## orthorhombic NiTiSi (space group Pnma)
MS2 results
remark: doubtful: it includes the strain energy of another functional's geometry
formation energy: -0.8 eV per atom

## ordered Mg₀.₂₅Cd₀.₇₅Cu₂ (space group P-4m2)
GGA-PBEsol results
formation energy: 0.0 eV per atom

## Y3BiCl12 (space group Im-3m)
GGA-PBEsol results
formation energy: -2.0 eV per atom

## InAl₅N₂P₄ (space group Pm)
TPSS results
remark: doubtful: it includes the strain energy of another functional's geometry
formation energy: -0.6 eV per atom

## WMoC (space group P21212)
PET-OMat-S (machine-learned potential) results
formation energy: -0.1 eV per atom

## MgSiO₃ (magnesium metasilicate) (space group C2/m)
PBE+D4 results
remark: doubtful: it includes the strain energy of another functional's geometry
formation energy: -2.9 eV per atom
expt.: MgSiO3 (enstatite (α1), Pbca): formation enthalpy -1550 kJ/mol, or -3.213 eV/atom (298 K)

## ZrHfY₄O₁₀ (space group Amm2)
SevenNet-0 (machine-learned potential) results
formation energy: -3.5 eV per atom

## GeSeS (space group I2₁2₁2₁)
r2SCAN+D3(BJ) results
remark: doubtful: it includes the strain energy of another functional's geometry
formation energy: -0.4 eV per atom